Calculated properties

O at the Σ3 (110) twist grain boundary in bcc Mo, 1.19 solute atoms per nm² | GGA-PBEsol (remark: the same calculation in r2SCAN missed its lab check) | most negative segregation energy among the sites, from the most stable site in bulk Mo (negative = attractive) -1.41 eV